Relaxed structures from a DFT study of these cases:
- a 2-atom Bi cluster on bare RuO2(110)
- a single Bi adatom on bare RuO2(110)
- a 3-atom Bi cluster on bare RuO2(110)
- a 4-atom Bi cluster on bare RuO2(110)
- a 5-atom Bi cluster on bare RuO2(110)
- a 6-atom Bi cluster on bare RuO2(110)

They can include metastable forms and reference structures, such as a clean host or a free molecule. Learned potentials proposed many of the starting structures, and made any amorphous part.

A slab (Bi4O72Ru36, net moment 2.1 μB), relaxed in PBEsol with the first 36 atoms held:
112
Lattice="11.253 0 0 -4.1649 10.4539 0 0 0 27.3" pbc="T T F"
O 0 0 2
O 8.684 1.742 2
O 6.114 3.484 2
O 3.544 5.227 2
O 0.975 6.969 2
O -1.595 8.711 2
O 2.367 0.725 3.229
Ru 4.342 0.871 3.229
Ru 9.968 0.871 3.229
O 6.316 1.017 3.229
O -0.202 2.467 3.229
Ru 1.772 2.613 3.229
Ru 7.399 2.613 3.229
O 3.747 2.759 3.229
O 8.481 4.21 3.229
Ru -0.797 4.356 3.229
Ru 4.829 4.356 3.229
O 1.177 4.502 3.229
O 5.912 5.952 3.229
Ru 2.259 6.098 3.229
Ru 7.886 6.098 3.229
O -1.393 6.244 3.229
O 3.342 7.694 3.229
Ru -0.31 7.84 3.229
Ru 5.316 7.84 3.229
O 7.291 7.986 3.229
O 0.772 9.437 3.229
Ru -2.88 9.582 3.229
Ru 2.747 9.582 3.229
O 4.721 9.728 3.229
O 0 0 4.457
O 8.684 1.742 4.457
O 6.114 3.484 4.457
O 3.544 5.227 4.457
O 0.975 6.969 4.457
O -1.595 8.711 4.457
O 4.338 0.874 5.111
O 1.759 2.616 5.12
O -0.797 4.356 5.128
O 7.899 6.095 5.12
O 5.32 7.838 5.111
O 2.747 9.582 5.108
Ru 5.627 0.002 6.315
Ru 3.04 1.748 6.328
Ru 6.618 6.963 6.328
Ru 4.032 8.709 6.315
Ru 11.25 0.002 6.381
O 1.965 0.139 6.367
O 6.712 1.607 6.365
Ru 8.681 1.747 6.385
O -0.603 1.885 6.373
O 4.141 3.348 6.371
Ru 0.481 3.483 6.356
Ru 6.111 3.485 6.395
O 8.084 3.626 6.382
O 1.575 5.085 6.383
Ru -2.076 5.229 6.356
Ru 3.547 5.226 6.395
O 5.518 5.363 6.372
O -0.992 6.827 6.372
Ru 0.978 6.965 6.385
O 2.946 7.104 6.365
O 7.693 8.573 6.368
Ru -1.592 8.71 6.381
O 0.376 8.848 6.366
O 5.117 10.317 6.367
O 4.342 0.876 7.527
O 5.317 7.836 7.527
O 2.747 9.583 7.535
O 1.78 2.624 7.558
O -0.797 4.356 7.603
O 7.878 6.087 7.558
O 0.001 0.012 8.304
O 8.663 1.757 8.302
O 6.089 3.5 8.323
O 3.569 5.211 8.323
O 0.996 6.954 8.302
O -1.595 8.699 8.304
Ru 4.364 0.867 9.393
Ru 5.295 7.845 9.393
Ru 2.747 9.583 9.399
O 2.411 0.701 9.524
Ru 9.955 0.878 9.511
O -0.21 2.459 9.516
Ru 1.774 2.6 9.545
Ru 7.885 6.112 9.545
O -1.384 6.252 9.516
Ru -0.296 7.834 9.511
O 7.248 8.01 9.524
O 0.778 9.448 9.549
Ru -2.88 9.582 9.504
O 4.715 9.717 9.548
O 6.318 1.001 9.559
Ru 7.39 2.641 9.566
O 3.73 2.711 9.634
O 8.475 4.25 9.638
Ru -0.797 4.356 9.604
Ru 4.829 4.356 9.623
O 1.184 4.462 9.638
O 5.929 6 9.633
Ru 2.268 6.071 9.567
O 3.34 7.711 9.558
O 6.125 3.506 10.689
O 3.534 5.206 10.689
O 0.068 0.095 10.768
O 8.708 1.771 10.813
O 0.95 6.941 10.813
O -1.663 8.616 10.768
Bi 1.115 1.534 12.032
Bi -2.71 7.178 12.031
Bi 9.742 3.019 12.223
Bi -0.084 5.692 12.223

A slab (Bi4O72Ru36, net moment 2.1 μB), relaxed in PBEsol with the first 36 atoms held:
112
Lattice="11.253 0 0 -4.1649 10.4539 0 0 0 27.3" pbc="T T F"
O 0 0 2
O 8.684 1.742 2
O 6.114 3.484 2
O 3.544 5.227 2
O 0.975 6.969 2
O -1.595 8.711 2
O 2.367 0.725 3.229
Ru 4.342 0.871 3.229
Ru 9.968 0.871 3.229
O 6.316 1.017 3.229
O -0.202 2.467 3.229
Ru 1.772 2.613 3.229
Ru 7.399 2.613 3.229
O 3.747 2.759 3.229
O 8.481 4.21 3.229
Ru -0.797 4.356 3.229
Ru 4.829 4.356 3.229
O 1.177 4.502 3.229
O 5.912 5.952 3.229
Ru 2.259 6.098 3.229
Ru 7.886 6.098 3.229
O -1.393 6.244 3.229
O 3.342 7.694 3.229
Ru -0.31 7.84 3.229
Ru 5.316 7.84 3.229
O 7.291 7.986 3.229
O 0.772 9.437 3.229
Ru -2.88 9.582 3.229
Ru 2.747 9.582 3.229
O 4.721 9.728 3.229
O 0 0 4.457
O 8.684 1.742 4.457
O 6.114 3.484 4.457
O 3.544 5.227 4.457
O 0.975 6.969 4.457
O -1.595 8.711 4.457
O 4.35 0.873 5.122
O 1.778 2.613 5.112
O -0.797 4.356 5.107
O 7.886 6.098 5.107
O 5.316 7.846 5.112
O 2.745 9.591 5.122
Ru 3.072 1.744 6.331
Ru 0.485 3.481 6.313
Ru -2.08 5.229 6.317
Ru 6.6 6.965 6.313
Ru 4.028 8.726 6.331
Ru 1.46 10.451 6.348
Ru 0.008 0.001 6.392
O 1.978 0.139 6.363
O 6.713 1.602 6.382
Ru 8.682 1.745 6.395
O -0.601 1.878 6.371
O 4.149 3.353 6.383
Ru 6.117 3.485 6.395
O 8.084 3.625 6.366
O 1.578 5.087 6.362
Ru 3.543 5.234 6.393
O 5.511 5.364 6.372
O -0.992 6.833 6.369
Ru 0.979 6.968 6.383
O 2.944 7.116 6.36
O 7.688 8.575 6.364
Ru -1.595 8.714 6.387
O 0.375 8.85 6.372
O 5.123 10.322 6.384
O 1.768 2.61 7.524
O -0.804 4.353 7.535
O 7.887 6.091 7.535
O 5.314 7.835 7.524
O 4.334 0.878 7.568
O 2.757 9.579 7.568
O 0.048 0.002 8.32
O 8.695 1.759 8.324
O 6.122 3.503 8.324
O 3.527 5.272 8.322
O 0.998 6.945 8.293
O -1.625 8.723 8.301
Ru 1.76 2.635 9.391
Ru -0.81 4.358 9.4
Ru 7.893 6.089 9.401
Ru 5.34 7.837 9.391
O 0.759 9.415 9.415
Ru 4.351 0.878 9.531
Ru 10.001 0.868 9.546
O 6.319 1.022 9.517
O -0.194 2.495 9.548
O 3.716 2.778 9.492
Ru 4.812 4.386 9.547
O 5.935 5.971 9.549
O -1.404 6.224 9.533
Ru -0.317 7.816 9.532
Ru 2.75 9.595 9.532
O 4.751 9.708 9.49
O 2.382 0.782 9.592
Ru 7.387 2.598 9.573
O 8.479 4.209 9.585
O 1.145 4.497 9.565
Ru 2.241 6.141 9.616
O 3.388 7.73 9.591
O 7.296 7.956 9.563
Ru -2.84 9.587 9.613
O 0.02 0.002 10.662
O 3.537 5.249 10.655
O -1.524 8.757 10.735
O 8.645 1.633 10.83
O 6.026 3.408 10.833
O 0.999 7.057 10.763
Bi 0.896 9.607 11.985
Bi 4.629 2.312 12.096
Bi 3.986 10.383 12.094
Bi 6.288 0.969 14.169

A slab (Bi4O72Ru36, net moment 3.6 μB), relaxed in PBEsol with the first 36 atoms held:
112
Lattice="11.253 0 0 -4.1649 10.4539 0 0 0 27.3" pbc="T T F"
O 0 0 2
O 8.684 1.742 2
O 6.114 3.484 2
O 3.544 5.227 2
O 0.975 6.969 2
O -1.595 8.711 2
O 2.367 0.725 3.229
Ru 4.342 0.871 3.229
Ru 9.968 0.871 3.229
O 6.316 1.017 3.229
O -0.202 2.467 3.229
Ru 1.772 2.613 3.229
Ru 7.399 2.613 3.229
O 3.747 2.759 3.229
O 8.481 4.21 3.229
Ru -0.797 4.356 3.229
Ru 4.829 4.356 3.229
O 1.177 4.502 3.229
O 5.912 5.952 3.229
Ru 2.259 6.098 3.229
Ru 7.886 6.098 3.229
O -1.393 6.244 3.229
O 3.342 7.694 3.229
Ru -0.31 7.84 3.229
Ru 5.316 7.84 3.229
O 7.291 7.986 3.229
O 0.772 9.437 3.229
Ru -2.88 9.582 3.229
Ru 2.747 9.582 3.229
O 4.721 9.728 3.229
O 0 0 4.457
O 8.684 1.742 4.457
O 6.114 3.484 4.457
O 3.544 5.227 4.457
O 0.975 6.969 4.457
O -1.595 8.711 4.457
O 4.338 0.873 5.11
O 1.76 2.615 5.119
O -0.797 4.356 5.127
O 7.899 6.096 5.119
O 5.32 7.838 5.11
O 2.747 9.582 5.107
Ru 5.627 0.002 6.314
Ru 3.041 1.749 6.326
Ru 6.618 6.963 6.326
Ru 4.031 8.709 6.314
Ru 11.251 0.002 6.385
O 1.965 0.139 6.369
O 6.714 1.607 6.367
Ru 8.682 1.746 6.387
O -0.602 1.884 6.372
O 4.141 3.349 6.371
Ru 0.482 3.483 6.352
Ru 6.111 3.485 6.398
O 8.084 3.624 6.381
O 1.574 5.087 6.381
Ru -2.077 5.229 6.352
Ru 3.547 5.227 6.398
O 5.517 5.362 6.371
O -0.993 6.827 6.372
Ru 0.976 6.965 6.387
O 2.944 7.104 6.367
O 7.693 8.572 6.369
Ru -1.592 8.71 6.385
O 0.375 8.848 6.367
O 5.118 10.317 6.367
O 4.343 0.877 7.524
O 5.315 7.834 7.524
O 2.747 9.582 7.531
O 1.783 2.628 7.555
O -0.797 4.356 7.597
O 7.875 6.083 7.555
O -0.002 0.008 8.306
O 8.663 1.757 8.301
O 6.087 3.5 8.324
O 3.571 5.212 8.324
O 0.995 6.954 8.301
O -1.593 8.704 8.306
Ru 4.365 0.867 9.392
Ru 5.293 7.844 9.392
Ru 2.747 9.582 9.396
O 2.412 0.702 9.52
Ru 9.953 0.878 9.511
O -0.21 2.458 9.513
Ru 1.773 2.6 9.541
Ru 7.885 6.111 9.541
O -1.385 6.254 9.513
Ru -0.295 7.833 9.511
O 7.246 8.009 9.52
O 0.777 9.448 9.54
Ru -2.88 9.582 9.505
O 4.716 9.717 9.54
O 6.32 1.002 9.552
Ru 7.395 2.64 9.565
O 3.729 2.709 9.629
O 8.474 4.25 9.632
Ru -0.797 4.356 9.596
Ru 4.829 4.356 9.627
O 1.184 4.461 9.632
O 5.929 6.002 9.63
Ru 2.264 6.071 9.566
O 3.339 7.709 9.552
O 6.127 3.507 10.68
O 3.531 5.204 10.68
O 0.069 0.099 10.762
O 8.71 1.771 10.813
O 0.948 6.94 10.813
O -1.664 8.612 10.762
Bi 1.12 1.532 12.028
Bi -2.714 7.179 12.027
Bi 9.748 3.018 12.22
Bi -0.09 5.693 12.22

A slab (Bi4O72Ru36, net moment 3.2 μB), relaxed in PBEsol with the first 36 atoms held:
112
Lattice="11.253 0 0 -4.1649 10.4539 0 0 0 27.3" pbc="T T F"
O 0 0 2
O 8.684 1.742 2
O 6.114 3.484 2
O 3.544 5.227 2
O 0.975 6.969 2
O -1.595 8.711 2
O 2.367 0.725 3.229
Ru 4.342 0.871 3.229
Ru 9.968 0.871 3.229
O 6.316 1.017 3.229
O -0.202 2.467 3.229
Ru 1.772 2.613 3.229
Ru 7.399 2.613 3.229
O 3.747 2.759 3.229
O 8.481 4.21 3.229
Ru -0.797 4.356 3.229
Ru 4.829 4.356 3.229
O 1.177 4.502 3.229
O 5.912 5.952 3.229
Ru 2.259 6.098 3.229
Ru 7.886 6.098 3.229
O -1.393 6.244 3.229
O 3.342 7.694 3.229
Ru -0.31 7.84 3.229
Ru 5.316 7.84 3.229
O 7.291 7.986 3.229
O 0.772 9.437 3.229
Ru -2.88 9.582 3.229
Ru 2.747 9.582 3.229
O 4.721 9.728 3.229
O 0 0 4.457
O 8.684 1.742 4.457
O 6.114 3.484 4.457
O 3.544 5.227 4.457
O 0.975 6.969 4.457
O -1.595 8.711 4.457
O 4.349 0.874 5.122
O 1.777 2.608 5.112
O -0.799 4.353 5.106
O 7.885 6.097 5.107
O 5.319 7.847 5.112
O 2.747 9.594 5.121
Ru 3.07 1.741 6.331
Ru 0.483 3.478 6.311
Ru -2.082 5.227 6.315
Ru 6.6 6.965 6.314
Ru 4.03 8.727 6.327
Ru 1.46 10.452 6.345
O 1.981 0.132 6.369
O 6.711 1.603 6.386
Ru 8.681 1.745 6.401
O -0.601 1.876 6.372
O 4.146 3.353 6.386
Ru 6.113 3.486 6.402
O 8.08 3.624 6.368
O 1.577 5.083 6.355
Ru 3.54 5.235 6.398
O 5.508 5.365 6.375
O -0.991 6.829 6.362
Ru 0.982 6.966 6.37
O 2.947 7.116 6.35
O 7.693 8.572 6.371
Ru -1.589 8.706 6.396
O 0.378 8.849 6.366
O 5.123 10.322 6.384
Ru -4.155 10.452 6.395
O 1.767 2.611 7.524
O -0.806 4.35 7.53
O 7.889 6.092 7.536
O 5.313 7.835 7.521
O 4.333 0.875 7.566
O 2.76 9.582 7.564
O 0.053 0.002 8.32
O 8.692 1.763 8.326
O 6.113 3.51 8.333
O 3.518 5.279 8.326
O 0.995 6.951 8.269
O -1.61 8.715 8.318
Ru 1.758 2.642 9.394
Ru -0.811 4.36 9.393
Ru 7.898 6.094 9.404
Ru 5.339 7.843 9.388
O 0.772 9.417 9.431
Ru 4.351 0.884 9.529
Ru 10.006 0.87 9.543
O 6.317 1.029 9.514
O -0.194 2.494 9.546
O 3.713 2.784 9.492
Ru 4.796 4.402 9.549
O 5.935 5.978 9.547
O -1.395 6.221 9.534
Ru -0.274 7.796 9.542
Ru 2.759 9.603 9.527
O 4.758 9.716 9.477
O 2.382 0.788 9.591
Ru 7.385 2.604 9.572
O 8.475 4.214 9.584
O 1.136 4.506 9.571
Ru 2.204 6.173 9.635
O 3.383 7.739 9.589
O 7.294 7.959 9.556
Ru -2.841 9.594 9.607
O 3.514 5.271 10.638
O -1.52 8.733 10.684
O -4.14 10.452 10.675
O 8.646 1.637 10.822
O 6.018 3.416 10.824
O 1.013 7.074 10.866
Bi 0.923 9.59 11.982
Bi 4.641 2.308 12.097
Bi 4.005 10.392 12.092
Bi 6.312 0.98 14.162

A slab (Bi4O72Ru36, net moment 8.6 μB), relaxed in r2SCAN+rVV10 with the first 36 atoms held:
112
Lattice="11.253 0 0 -4.1649 10.4539 0 0 0 27.3" pbc="T T F"
O 0 0 2
O 8.684 1.742 2
O 6.114 3.484 2
O 3.544 5.227 2
O 0.975 6.969 2
O -1.595 8.711 2
O 2.367 0.725 3.229
Ru 4.342 0.871 3.229
Ru 9.968 0.871 3.229
O 6.316 1.017 3.229
O -0.202 2.467 3.229
Ru 1.772 2.613 3.229
Ru 7.399 2.613 3.229
O 3.747 2.759 3.229
O 8.481 4.21 3.229
Ru -0.797 4.356 3.229
Ru 4.829 4.356 3.229
O 1.177 4.502 3.229
O 5.912 5.952 3.229
Ru 2.259 6.098 3.229
Ru 7.886 6.098 3.229
O -1.393 6.244 3.229
O 3.342 7.694 3.229
Ru -0.31 7.84 3.229
Ru 5.316 7.84 3.229
O 7.291 7.986 3.229
O 0.772 9.437 3.229
Ru -2.88 9.582 3.229
Ru 2.747 9.582 3.229
O 4.721 9.728 3.229
O 0 0 4.457
O 8.684 1.742 4.457
O 6.114 3.484 4.457
O 3.544 5.227 4.457
O 0.975 6.969 4.457
O -1.595 8.711 4.457
O 4.339 0.872 5.099
O 1.757 2.618 5.109
O -0.797 4.356 5.118
O 7.901 6.093 5.109
O 5.319 7.838 5.099
O 2.747 9.582 5.098
Ru 5.626 0.004 6.319
Ru 3.033 1.752 6.333
Ru 6.625 6.96 6.333
Ru 4.033 8.708 6.319
Ru 11.25 0 6.401
O 1.971 0.147 6.375
O 6.704 1.599 6.375
Ru 8.679 1.744 6.413
O -0.599 1.891 6.385
O 4.136 3.338 6.371
Ru 0.478 3.484 6.369
Ru 6.11 3.487 6.414
O 8.087 3.633 6.391
O 1.571 5.078 6.392
Ru -2.073 5.227 6.369
Ru 3.548 5.224 6.414
O 5.522 5.373 6.37
O -0.995 6.821 6.385
Ru 0.979 6.966 6.414
O 2.954 7.112 6.376
O 7.687 8.564 6.375
Ru -1.591 8.711 6.401
O 0.384 8.859 6.377
O 5.109 10.306 6.377
O 4.342 0.885 7.554
O 1.789 2.63 7.581
O -0.797 4.356 7.634
O 7.869 6.081 7.581
O 5.316 7.826 7.554
O 2.747 9.582 7.566
O 11.246 0.003 8.321
O 8.654 1.75 8.333
O 1.004 6.961 8.334
O -1.588 8.708 8.321
O 6.089 3.504 8.35
O 3.569 5.207 8.35
Ru 4.359 0.871 9.403
Ru 5.3 7.84 9.404
Ru 2.747 9.582 9.416
Ru 9.961 0.879 9.543
O -0.212 2.456 9.521
O -1.383 6.256 9.521
Ru -0.303 7.832 9.543
O 2.404 0.689 9.561
O 6.316 1.011 9.622
Ru 1.765 2.6 9.572
Ru 7.368 2.658 9.608
Ru -0.797 4.356 9.636
Ru 2.29 6.053 9.608
Ru 7.893 6.111 9.573
O 3.342 7.7 9.622
O 7.254 8.021 9.561
O 0.779 9.444 9.626
Ru -2.88 9.582 9.552
O 4.714 9.72 9.627
O 3.736 2.72 9.698
O 8.462 4.248 9.657
Ru 4.829 4.356 9.721
O 1.196 4.463 9.657
O 5.922 5.991 9.699
O 0.069 0.087 10.847
O 6.108 3.514 10.818
O 3.55 5.197 10.818
O -1.664 8.624 10.847
O 8.707 1.785 10.855
O 0.952 6.926 10.855
Bi 1.125 1.522 12.077
Bi -2.719 7.188 12.077
Bi 9.73 3.007 12.264
Bi -0.071 5.704 12.264

A slab (Bi4O72Ru36, net moment 4.8 μB), relaxed in RPBE with the first 36 atoms held:
112
Lattice="11.253 0 0 -4.1649 10.4539 0 0 0 27.3" pbc="T T F"
O 0 0 2
O 8.684 1.742 2
O 6.114 3.484 2
O 3.544 5.227 2
O 0.975 6.969 2
O -1.595 8.711 2
O 2.367 0.725 3.229
Ru 4.342 0.871 3.229
Ru 9.968 0.871 3.229
O 6.316 1.017 3.229
O -0.202 2.467 3.229
Ru 1.772 2.613 3.229
Ru 7.399 2.613 3.229
O 3.747 2.759 3.229
O 8.481 4.21 3.229
Ru -0.797 4.356 3.229
Ru 4.829 4.356 3.229
O 1.177 4.502 3.229
O 5.912 5.952 3.229
Ru 2.259 6.098 3.229
Ru 7.886 6.098 3.229
O -1.393 6.244 3.229
O 3.342 7.694 3.229
Ru -0.31 7.84 3.229
Ru 5.316 7.84 3.229
O 7.291 7.986 3.229
O 0.772 9.437 3.229
Ru -2.88 9.582 3.229
Ru 2.747 9.582 3.229
O 4.721 9.728 3.229
O 0 0 4.457
O 8.684 1.742 4.457
O 6.114 3.484 4.457
O 3.544 5.227 4.457
O 0.975 6.969 4.457
O -1.595 8.711 4.457
O 4.337 0.871 5.149
O 5.321 7.84 5.149
O 2.747 9.582 5.144
O 1.761 2.614 5.156
O -0.797 4.356 5.165
O 7.898 6.097 5.156
Ru 5.627 0.003 6.39
O 1.967 0.142 6.438
O 6.712 1.604 6.438
Ru 3.037 1.752 6.407
O -0.599 1.887 6.441
O 4.139 3.344 6.439
Ru 0.487 3.48 6.432
O 8.085 3.628 6.45
O 1.573 5.083 6.45
Ru -2.081 5.231 6.432
O 5.519 5.367 6.439
O -0.995 6.824 6.441
Ru 6.621 6.959 6.407
O 2.947 7.107 6.438
O 7.691 8.569 6.438
Ru 4.031 8.709 6.39
O 0.379 8.851 6.436
O 5.115 10.314 6.437
Ru 11.25 0.002 6.453
Ru 8.682 1.747 6.462
Ru 6.111 3.486 6.47
Ru 3.547 5.225 6.47
Ru 0.977 6.964 6.462
Ru -1.592 8.709 6.453
O 4.342 0.877 7.648
O 5.316 7.834 7.648
O 1.786 2.632 7.677
O -0.797 4.356 7.71
O 7.873 6.079 7.677
O 2.747 9.582 7.659
O 11.247 0.008 8.417
O 8.671 1.758 8.424
O 6.092 3.5 8.441
O 3.567 5.211 8.441
O 0.987 6.953 8.424
O -1.589 8.703 8.417
Ru 4.371 0.867 9.542
Ru 5.287 7.845 9.542
Ru 2.747 9.582 9.552
O 2.414 0.695 9.693
Ru 9.958 0.882 9.686
O 6.33 1.009 9.738
O -0.209 2.459 9.691
Ru 1.769 2.588 9.739
Ru 7.395 2.651 9.735
Ru -0.797 4.356 9.719
Ru 2.264 6.06 9.735
Ru 7.889 6.122 9.738
O -1.386 6.252 9.691
O 3.329 7.702 9.738
Ru -0.299 7.829 9.686
O 7.245 8.016 9.693
O 0.775 9.445 9.742
Ru -2.88 9.582 9.664
O 4.719 9.72 9.742
O 3.733 2.704 9.823
O 8.476 4.251 9.806
Ru 4.829 4.356 9.818
O 1.182 4.46 9.807
O 5.926 6.007 9.823
O 6.124 3.513 10.916
O 3.535 5.199 10.917
O 0.075 0.091 10.988
O 8.722 1.786 11.037
O 0.937 6.925 11.038
O -1.67 8.62 10.988
Bi 1.149 1.525 12.298
Bi -2.744 7.186 12.298
Bi 9.72 2.97 12.574
Bi -0.061 5.741 12.574

A slab (Bi4O72Ru36, net moment 9 μB), relaxed in r2SCAN+rVV10 with the first 36 atoms held:
112
Lattice="11.253 0 0 -4.1649 10.4539 0 0 0 27.3" pbc="T T F"
O 0 0 2
O 8.684 1.742 2
O 6.114 3.484 2
O 3.544 5.227 2
O 0.975 6.969 2
O -1.595 8.711 2
O 2.367 0.725 3.229
Ru 4.342 0.871 3.229
Ru 9.968 0.871 3.229
O 6.316 1.017 3.229
O -0.202 2.467 3.229
Ru 1.772 2.613 3.229
Ru 7.399 2.613 3.229
O 3.747 2.759 3.229
O 8.481 4.21 3.229
Ru -0.797 4.356 3.229
Ru 4.829 4.356 3.229
O 1.177 4.502 3.229
O 5.912 5.952 3.229
Ru 2.259 6.098 3.229
Ru 7.886 6.098 3.229
O -1.393 6.244 3.229
O 3.342 7.694 3.229
Ru -0.31 7.84 3.229
Ru 5.316 7.84 3.229
O 7.291 7.986 3.229
O 0.772 9.437 3.229
Ru -2.88 9.582 3.229
Ru 2.747 9.582 3.229
O 4.721 9.728 3.229
O 0 0 4.457
O 8.684 1.742 4.457
O 6.114 3.484 4.457
O 3.544 5.227 4.457
O 0.975 6.969 4.457
O -1.595 8.711 4.457
O 4.354 0.875 5.114
O 1.777 2.613 5.103
O -0.799 4.356 5.1
O 7.887 6.096 5.1
O 5.314 7.844 5.103
O 2.746 9.594 5.114
Ru 3.075 1.744 6.339
Ru 0.485 3.481 6.32
Ru -2.081 5.228 6.328
Ru 6.598 6.965 6.32
Ru 4.026 8.729 6.34
Ru 0.01 -0.001 6.409
O 1.986 0.148 6.361
O 6.709 1.596 6.399
Ru 8.684 1.745 6.423
O -0.592 1.886 6.381
O 4.141 3.347 6.395
Ru 6.117 3.486 6.422
O 8.09 3.633 6.379
O 1.567 5.078 6.367
Ru 3.54 5.236 6.409
O 5.515 5.374 6.381
O -0.999 6.824 6.385
Ru 0.978 6.968 6.412
O 2.948 7.126 6.362
O 7.682 8.562 6.367
Ru -1.597 8.714 6.411
O 0.38 8.858 6.382
O 5.121 10.313 6.395
Ru 1.461 10.451 6.361
O 4.329 0.878 7.593
O 1.768 2.607 7.552
O -0.801 4.353 7.57
O 7.885 6.093 7.57
O 5.312 7.834 7.553
O 2.758 9.572 7.596
O 3.513 5.28 8.333
O 0.997 6.954 8.328
O -1.617 8.726 8.329
O -4.104 10.446 8.331
O 8.703 1.77 8.352
O 6.134 3.511 8.353
Ru 1.764 2.639 9.404
Ru -0.802 4.362 9.423
Ru 7.895 6.096 9.423
Ru 5.343 7.843 9.404
Ru 4.349 0.888 9.531
O 6.323 1.024 9.519
O 3.722 2.8 9.505
O 0.767 9.432 9.475
Ru 2.761 9.596 9.539
O 4.77 9.721 9.506
Ru 10.026 0.859 9.57
O -0.194 2.484 9.613
Ru 7.391 2.6 9.598
Ru 4.798 4.402 9.572
O 1.153 4.5 9.641
O 5.924 5.966 9.616
O -1.397 6.237 9.591
Ru -0.313 7.838 9.558
O 7.3 7.963 9.641
O 2.381 0.78 9.659
O 8.483 4.213 9.678
Ru 2.265 6.13 9.708
O 3.389 7.727 9.663
Ru -2.851 9.598 9.709
O 3.504 5.253 10.81
O 1.001 7.011 10.805
O -1.567 8.75 10.804
O -4.123 10.426 10.812
O 8.657 1.62 10.87
O 6.01 3.41 10.87
Bi 0.977 9.708 12.101
Bi 4.645 2.382 12.169
Bi 4.06 10.426 12.172
Bi 6.382 1.098 14.236

A slab (Bi4O72Ru36, net moment 5.1 μB), relaxed in RPBE with the first 36 atoms held:
112
Lattice="11.253 0 0 -4.1649 10.4539 0 0 0 27.3" pbc="T T F"
O 0 0 2
O 8.684 1.742 2
O 6.114 3.484 2
O 3.544 5.227 2
O 0.975 6.969 2
O -1.595 8.711 2
O 2.367 0.725 3.229
Ru 4.342 0.871 3.229
Ru 9.968 0.871 3.229
O 6.316 1.017 3.229
O -0.202 2.467 3.229
Ru 1.772 2.613 3.229
Ru 7.399 2.613 3.229
O 3.747 2.759 3.229
O 8.481 4.21 3.229
Ru -0.797 4.356 3.229
Ru 4.829 4.356 3.229
O 1.177 4.502 3.229
O 5.912 5.952 3.229
Ru 2.259 6.098 3.229
Ru 7.886 6.098 3.229
O -1.393 6.244 3.229
O 3.342 7.694 3.229
Ru -0.31 7.84 3.229
Ru 5.316 7.84 3.229
O 7.291 7.986 3.229
O 0.772 9.437 3.229
Ru -2.88 9.582 3.229
Ru 2.747 9.582 3.229
O 4.721 9.728 3.229
O 0 0 4.457
O 8.684 1.742 4.457
O 6.114 3.484 4.457
O 3.544 5.227 4.457
O 0.975 6.969 4.457
O -1.595 8.711 4.457
O 1.777 2.606 5.15
O -0.802 4.35 5.142
O 7.883 6.097 5.145
O 4.349 0.876 5.16
O 5.321 7.849 5.15
O 2.748 9.596 5.158
Ru 5.626 0.001 6.423
O 1.982 0.134 6.446
Ru 3.067 1.74 6.41
O -0.599 1.879 6.44
Ru 0.484 3.477 6.384
O 8.081 3.628 6.438
O 1.573 5.079 6.418
Ru 9.168 5.227 6.39
O 5.509 5.368 6.45
O -0.995 6.825 6.427
Ru 0.982 6.965 6.43
Ru 6.601 6.965 6.393
O 2.951 7.119 6.417
O 7.695 8.569 6.447
Ru 4.03 8.725 6.404
O 0.381 8.855 6.427
O 6.707 1.602 6.455
Ru 8.681 1.744 6.473
O 4.143 3.35 6.465
Ru 6.112 3.486 6.481
Ru 3.538 5.235 6.474
Ru -1.586 8.706 6.474
O 5.122 10.318 6.457
Ru -4.156 10.452 6.471
O 1.765 2.614 7.648
O -0.808 4.348 7.65
O 5.313 7.834 7.646
O 4.332 0.873 7.69
O 7.89 6.09 7.662
O 2.758 9.58 7.686
O 0.05 0.005 8.444
O 8.691 1.764 8.44
O 3.518 5.281 8.442
O 0.989 6.962 8.37
O -1.586 8.709 8.444
O 6.115 3.512 8.462
Ru 1.754 2.641 9.548
Ru -0.813 4.364 9.537
Ru 5.332 7.841 9.543
Ru 7.905 6.092 9.562
Ru 4.35 0.885 9.666
Ru 9.995 0.868 9.721
O 6.318 1.032 9.676
O -0.202 2.491 9.726
Ru 7.392 2.6 9.743
O 3.714 2.783 9.664
Ru 4.775 4.41 9.71
O 1.128 4.51 9.744
O 5.932 5.971 9.718
O -1.385 6.226 9.72
Ru -0.229 7.792 9.744
O 7.294 7.955 9.723
O 0.788 9.431 9.653
Ru 2.76 9.604 9.656
O 4.754 9.719 9.656
O 2.381 0.782 9.756
O 8.471 4.21 9.785
Ru 2.155 6.201 9.82
O 3.37 7.738 9.757
Ru -2.829 9.576 9.774
O 3.48 5.286 10.838
O -1.517 8.712 10.901
O -4.138 10.442 10.867
O 6.027 3.432 11.048
O 8.66 1.654 11.087
O 0.993 7.044 11.15
Bi 4.689 2.409 12.445
Bi 0.982 9.694 12.419
Bi 8.233 0.02 12.471
Bi 6.373 1.1 14.605
